HSE gives the C-Al pair (CO–AlZr) in monoclinic ZrO2 (P2_1/c, No. 14) (charge +2, spin 1/2, on the O site with 3 Zr at a mean 2.09 Å, about C1 symmetry, nucleus: O with 1 C at 1.38 Å and 2 Zr at 2.13 to 2.19 Å, 1.38 Å from the atom with the most spin) a principal ¹⁷O hyperfine value (smallest in size) of 4.09 MHz, a principal ¹⁷O hyperfine value (middle in size) of 5.82 MHz, a principal ¹⁷O hyperfine value (largest in size) of -27.5 MHz and a core-polarization part of the isotropic ¹⁷O hyperfine coupling of 6.91 MHz.